Computed values

DFT (r2SCAN) predicts that the 9 O atoms (those within 4 Å of the defect) at interstitial H (charge -1; as H on metal; nearest metals Zn at 1.6 Å, Zn at 1.9 Å, In at 2.5 Å, Zn at 2.7 Å and In at 2.8 Å) in InGaZnO₄ quenched into the amorphous state at 3 K ps⁻¹ (remark: not checked against measurements; a learned potential made the glass; usually not the lowest form at this charge; includes a lasting rearrangement of the glass; without the cell's charged background, about 0.2 eV higher per unit of positive charge) has a mean initial-state O 1s binding-energy shift (relative to the same atoms without the defect) of -0.09 eV.
ωB97M-V//ωB97X-D3(BJ) gives the gas-phase dissociative electron attachment e⁻ + Co(CO)(NO)(OH2) → Co(NO)(OH2)⁻ (as loosely held pieces) + CO (remark: not checked against measurements; unsure, as CCSD(T) disagrees; spin-contaminated) a thermochemical threshold energy at 0 K of 0.63 eV.
ωB97M-V/SMD//B3LYP-D4 with 12 explicit outer waters plus a DLPNO-CCSD(T) correction found without them predicts that the aqueous equilibrium [In(H2O)6]³⁺ + CH2N5⁻ ⇌ [In(CH3N5)(OH)(H2O)4]²⁺ + H2O (ligand, in any protonation state: 5-aminotetrazolate) (remark: the same calculation in ωB97M-V/SMD missed its lab check; the method's mean absolute error on like measurements is 2.3 log units) has a log10 of the binding constant at 25 °C of 4.6.
hybrid DFT (HSE06) gives H interstitial in 1:4:1 (In:Ga:Zn) amorphous In-Ga-Zn oxide (mean over 5 sites with 1 In + 1 Ga around the hydroxyl's O) (remark: a learned potential made the glass; not checked against measurements) a lowest single-hop barrier (charge +1, the proton moves to another O) of 0.74 eV.
DFT (PBEsol) predicts that the band of the bend of SiH bonded to three Si (mixed with the Si-N stretch of NH2 bonded to Si; 7 modes per cell) at the reacting site after the step N-H* + HfCl4 → N-HfCl3* + HCl on NH₂/H-terminated Si(100)-(2×1) (one of each per dimer, all NH₂ on the same side of the dimer row) (1.2 nm² cell) (remark: not checked against measurements; the product may have lower forms; less sure, as it couples to atoms that were held; rough, from few k-points) has an infrared intensity (per cell, summed over both in-plane directions) of 1600 km/mol.
r2SCAN+rVV10//rev-vdW-DF2 predicts that the decomposition of surface-bound CH₂CHCCH₂ to surface-bound CH₂CHCCH and hydrogen adatom on Rh(211) (remark: not checked against measurements; the slab's lower magnetic state isn't used) has a reaction energy (each species adsorbed separately) of -0.63 eV.
ωB97M-V//r2SCAN+rVV10 gives the etch reaction NiCl2(s) + 2 CH4(g) → Ni(CH3)2(g) + 2 HCl(g) of bulk NiCl2 (R-3m) (remark: only r2SCAN+rVV10 has a lab check's verdict; another spin state is close in energy) an overall reaction energy per atom removed of 6.43 eV.
DD-r2SCAN gives an Os atom occupying a Si lattice site in beta-Si₃N₄ (P6₃/m) (net spin 1 μB at charge -1 and 0 μB at charge -2, in a metastable form at charge -2) (remark: one charge is never the lowest (negative U); a lower electronic state was found; such values missed their lab check) a relaxation energy (charge -1, from the geometry of charge -2) of 0.83 eV, a Huang Rhys factor (charge -1, from the geometry of charge -2) of 23, an effective phonon energy (charge -1, along the -1/-2 configuration coordinate) of 29 meV, a relaxation energy (charge -2, from the geometry of charge -1) of 0.78 eV, a Huang Rhys factor (charge -2, from the geometry of charge -1) of 21 and an effective phonon energy (charge -2, along the -1/-2 configuration coordinate) of 29 meV.
PBE0-D3(BJ)//ωB97X-D3(BJ) gives gaseous TaCl2(NMe2) (name: dichloro(dimethylamido)tantalum) (remark: a ground state's spin is unsure) an electronic energy of the triplet relative to the singlet of -0.02 eV.
DFT (PBEsol) gives the polar Pca2₁ phase of HfO₂ with 6.25 cat.% Lu and compensating vacancies on 1.56% of O sites ((001) film at 0% biaxial strain, one quasi-random Hf30Lu2O63 cell, single domain, axis 1 the long one and 3 along the polarization as counted from fluorite) (remark: not checked against measurements) an elastic constant C44 of 85 GPa, an elastic constant C55 of 83 GPa and an elastic constant C66 of 120 GPa.
r2SCAN-D4//ωB97X-D3(BJ) predicts that the gas-phase dissociative ionization e⁻ + CoCl(tmeda) → CoCl + tmeda⁺ + 2 e⁻ (tmeda: tetramethylethylenediamine) (remark: not checked against measurements; the double hybrid and the other functionals disagree) has a thermochemical threshold energy at 0 K of 8.94 eV.
r2SCAN+rVV10 gives a Si atom (in C2H7Si; bonded to H and 2 C, and to N of the surface) of reacted SiHMe3 (split into C2H7Si (on Al and N) and CH3 (on Al)) on bare (10-10) face of AlN (coverage 1.08 per nm²) (remark: other products may be lower) a bond length Si-H of 1.58 Å, a bond length Si-C of 1.86 Å, a bond length Si-N (to the surface) of 1.74 Å and a height above the adsorbate-free surface's top heavy atom of 1.7 Å.
ωB97X-D3(BJ) gives gaseous AgCl⁺ (doublet, cation of: silver monochloride) a Hirshfeld charge on the Ag atom of 0.75 e, a Hirshfeld charge on the Cl atom of 0.25 e, a Hirshfeld spin population on the Ag atom of 0.04 and a Hirshfeld spin population on the Cl atom of 0.96.
binary-encounter-Bethe (BEB) theory on Hartree-Fock orbitals with an ωB97M-V threshold predicts that gaseous RuO(OH) (name: hydroxooxoruthenium) (remark: not checked against measurements; Hartree-Fock's electronic state may differ from DFT's; a ground state's spin is unsure) has an electron-impact ionization rate coefficient (Maxwellian electrons, kT = 2 eV) of 1.8e-16 m³/s, an electron-impact ionization rate coefficient (Maxwellian electrons, kT = 3 eV) of 1.4e-15 m³/s, an electron-impact ionization rate coefficient (Maxwellian electrons, kT = 5 eV) of 9.5e-15 m³/s and an electron-impact ionization rate coefficient (Maxwellian electrons, kT = 10 eV) of 5.1e-14 m³/s.
HSE06 on r2SCAN geometries gives interstitial Ru in amorphous La₂Si₂O₇ (charge -1, Fermi level at mid-gap, mean over cells' lowest sites) (remark: not checked against measurements; a learned potential made the glass) a solution energy (against a free Ru atom) of -0.64 eV.
LAK ΔSCF on r2SCAN geometries predicts that a Hf atom (bonded to 5 O at 2.05 to 2.32 Å, 1 Al at 2.76 Å and 1 Ti at 2.84 Å; 1.8 Å into the amorphous HfO2 from the electrode's outer plane) in a stack of non-crystalline HfO₂ confined between the (001) faces of two Ti₃AlC electrodes (remark: atoms' shifts narrowly missed their lab check; one small model of the interface; the stack's own moments are left out; a final state screened by an electron from the metal, up to 1 eV under the poorly screened one; the oxide's binding energies are probably too high) has a difference of the Hf 4f binding energy from that of gaseous HfF4 (the solid's counted from the Fermi level, and the gas's from the vacuum level) of -9.97 eV.
DFT (PBEsol) gives (Gd, Ti)-codoped ZrO₂ in the antipolar Pbca structure (12.5% and 6.25% cation substitution, respectively, with compensating vacancies at 3.12% of O sites) (stress-free, one quasi-random Zr26Gd4Ti2O62 cell) (remark: not checked against measurements) a shortest edge of the pseudocubic cell of 5.067 Å, a middle edge of the pseudocubic cell of 5.124 Å and a longest edge of the pseudocubic cell of 5.258 Å.
DFT (r2SCAN) predicts that La₂Al₂I (P6₃/mmc) (r2SCAN structure) (remark: without dispersion, so weakly bound layers or chains may lie too far apart) has a product ρλ of resistivity and mean free path (constant mean free path, along a) of 21.8 ×10⁻¹⁶ Ω m², a product ρλ of resistivity and mean free path (constant mean free path, along c) of 172 ×10⁻¹⁶ Ω m² and a product ρλ of resistivity and mean free path (constant mean free path, from the conductivity's mean over directions) of 30.7 ×10⁻¹⁶ Ω m².
r2SCAN+rVV10 predicts that O₃ adsorbed on the bare (0001) facet of Ti (coverage 0.84 per nm², reacted: split into 3 × O (on Ti), 2 O-O bonds opened) (remark: the slab's magnetism is unchecked; the slab's magnetism is probably much exaggerated) has a shortest bond from adsorbate O to surface Ti of 1.90 Å.
DFT (PBEsol) gives the 180° domain wall on the (110) plane in tetragonal KNbO₃ (at -3% biaxial strain across the polar axis) (remark: the same calculation in r2SCAN+rVV10 missed its lab check) a wall width 2ξ of a tanh profile of 2.8 Å.
r2SCAN on r2SCAN+rVV10 geometries predicts that an N atom (in C12H33HfN4; bonded to 2 C and Hf; one of 3 alike) of reacted Hf(NEtMe)4 (turned into C12H33HfN4 (with H from the slab, on O)) on α-quartz SiO2(0001) with 9.7 geminal silanols per nm² (coverage 0.70 per nm²) (remark: other products may be lower) has a Bader charge of N (ground state) of -1.29 e, a Bader charge of N (with the core hole, counting its charge) of -1.20 e, an adsorbate's gain of Bader electrons with the core hole (which overstates the charge transfer) of 0.08 and a range of the initial-state N 1s shifts over the like atoms (highest less lowest) of 0.32 eV.
DFT (r2SCAN) gives substitutional Ni solute on the Ru site at a coherent (10-12) twin boundary in Ru (P6₃/mmc) a Bader charge of Ni (on the tighter site in the fault plane) of -0.02 e, a distance from Ni to its nearest atom (on the tighter site in the fault plane) of 2.501 Å, a Bader charge of Ni (far from the fault) of 0.02 e, a distance from Ni to its nearest atom (far from the fault) of 2.628 Å and a relaxation volume (far from the fault) of -2.4 Å³.
r2SCAN+rVV10 gives one Ti atom on free-standing monolayer 1T-HfS2 with one S vacancy in the upper face (at the transition state for passing through) a height above the sheet's mid-plane of -0.41 Å, a Bader charge of Ti of 1.38 e, a Hirshfeld moment of Ti of 0.72 μB, a net spin moment of 2 μB, a shortest Ti-S distance of 2.31 Å and a shortest Ti-Hf distance of 2.87 Å.
DFT (r2SCAN) gives an O atom (bonded to 1 Ga and 2 Zn at 1.83 to 1.98 Å) in amorphous In-Ga-Zn-O (In:Ga:Zn = 5:1:6) (defect-free, quenched sample 1) (remark: such values missed their lab check; a learned potential made the glass) a quadrupole coupling C_Q of ¹⁷O of -4.15 MHz and a field-gradient asymmetry η of 0.78.
optB88-vdW//rev-vdW-DF2 predicts that the reaction Ni(PF₃)₄(g) + 2 SiH₂I₂(g) → NiSi₂(s) + 4 PF₃(g) + 4 HI(g), per Ni(PF₃)₄ consumed (remark: this method missed its lab check, putting depositions too far uphill) has an electronic reaction energy of 3.51 eV, a reaction free energy with each gas at 1 bar (200 °C) of -0.23 eV, a reaction free energy with each gas at 1 bar (300 °C) of -0.92 eV and a reaction free energy with each gas at 1 bar (400 °C) of -1.60 eV.
PBEsol ΔSCF on r2SCAN+rVV10 geometries gives a C atom (in CH3; bonded to 3 H, and to 3 Mo of the surface) of reacted InMe3 (split into CH3In (on Mo) and 2 × CH3 (on Mo)) on O-covered Mo(110) (0.50 ML, threefold sites, 2×1) (coverage 0.89 per nm²) (remark: not checked against measurements; other products may be lower) a core-level C 1s binding-energy shift (relative to C bonded to 3 H and In in gaseous InMe3, after adding the adsorbate-free surface's work function) of -0.23 eV.
r2SCAN+rVV10 gives butanethiol adsorbed on bare amorphous HfO2 (1.19 nm² cell) (remark: one patch of a glass that a learned potential made) a change in the cell's dipole moment on adsorption (positive if its positive end points outward) of 0.39 e Å, a zero-point correction to the adsorption energy of 0.04 eV and a harmonic entropy of adsorption (250 °C, 1 bar) of -194 J/(mol K).
hybrid DFT (HSE06) gives Ni adsorbed on free-standing single-layer 2H-MoSe₂ a most stable charge with Fermi level in mid gap of 0.00 e, a highest stable charge of 1 e and a lowest stable charge of 0.00 e.
a collision-limit estimate on CCSD(T)//PBE0-D3(BJ) gives the gas-phase reaction [AlCl2(OtBu)]2 → 2 AlCl2(OtBu) (remark: not checked against measurements) a log10 of an upper bound on the high-pressure rate constant in s⁻¹ (200 °C) of -12.9, a log10 of an upper bound on the high-pressure rate constant in s⁻¹ (300 °C) of -7.0 and a log10 of an upper bound on the high-pressure rate constant in s⁻¹ (400 °C) of -2.8.
PW6B95-D3(BJ)//ωB97X-D3(BJ) predicts that the reactant complex of the gas-phase silylation RhCl3 + Si2H6 → Rh(SiH3)Cl2 + SiH3Cl (singlet) (remark: not checked against measurements; a ground state's spin is unsure) has an enthalpy at 298 K relative to the separated reactants of -108.5 kJ/mol.
transition-state theory on r2SCAN+rVV10 gives the reaction O-H* + MoCl5 → O-MoCl4* + HCl at a full inhibitor layer of 3-hexyne (bound by hexyne + H* → C6H11*; 2.7 per nm²) on non-crystalline TiO₂ with 4.1 surface OH groups per square nanometer (1.46 nm² cell, gas at 10 Pa) (remark: not checked against measurements; from a constrained structure, not a true saddle; one patch of a glass that a learned potential made; with estimated vibrations) a Arrhenius activation energy of the reaction from the adsorbed state (400 °C) of 0.64 eV, a log10 of the prefactor of the reaction from the adsorbed state in s⁻¹ (400 °C) of 13.2, a log10 of the rate constant of the reaction from the adsorbed state in s⁻¹ (400 °C) of 8.4 and a log10 of the reaction probability per collision (400 °C) of -3.4.
rev-vdW-DF2 predicts that Ge in place of one Mo atom 2.4 Å below the Si-terminated Mo3Si(110) surface (remark: this method missed its lab check on pure metals) has a substitution energy (Ge taken from solid Ge, Mo returned to solid Mo) of 1.71 eV and a segregation energy (from the like site 4.1 Å deep, negative if this site is favored) of 0.02 eV.